interstitial titanium near the Si(001)/SiO₂ interface (model 2), 1.0 Å into the Si from interface 1, bonded to 3 O + 1 Si at charge +2, bonded to 3 O + 1 Si at charge -1 | hybrid DFT (HSE06) (remark: one site in one model; a metastable level) | (0/-1) charge transition level above the VBM of amorphous SiO₂ 4.50 eV | trap level (0/-1) below EC of a-SiO₂ 2.97 eV
V_Si near the nitrided SiO₂/4H-SiC interface on the polar faces, 6.4 Å into the 4H-SiC from interface 2, the C face, (000-1), of 4H-SiC against nitrided SiO2, at a site bonded to 4 C | hybrid DFT (HSE06) (remark: one site in one model; this method missed its lab check) | (-2/-3) charge transition level above the VBM of amorphous SiO₂ 5.05 eV | trap level (-2/-3) below EC of a-SiO₂ 2.42 eV